{"formula": "rock-salt HfN", "sg": "Fm-3m", "case": "Re substituting for Hf, 1 in 16", "xc": "PET-OMAD-S (machine-learned potential)", "ΔE_sub [eV]": 5.35}
{"formula": "SrGa2O4", "sg": "Ama2", "case": "nitrogen atom occupying an oxygen lattice site (site 1 of 3), site fraction 1/24", "xc": "PBEsol", "ΔE_sub [eV]": 5.07}